Computed values

* InGaZnO4 in a low-density amorphous state at 5.24 g/cm³, O atom (bonded to 2 In and 2 Zn; 3.01 Å from the defect) at an O vacancy holding one H (charge -1; as H on metal; the missing O was bonded to 2 In and 1 Ga; nearest metals In at 1.6 Å, In at 2.0 Å, In at 2.9 Å, In at 3.5 Å and Ga at 3.5 Å): r²SCAN (remark: such values missed their lab check; a learned potential made the glass; metals trap two of the electrons, and in HSE06 such forms are almost never as stable as charge +1) ¹⁷O NMR quadrupolar coupling parameter C_Q 3.73 MHz, η (EFG) 0.56